With DFT-PBEsol, we obtain for a (110)-oriented tetragonal Fe2CoAl surface (P4/mmm) (7.7 Å thick) an average nearest-neighbor distance of 2.389 Å, a separation of the film's two opposite outermost atomic planes of 6.113 Å and a minimum distance between any two atoms of 2.344 Å.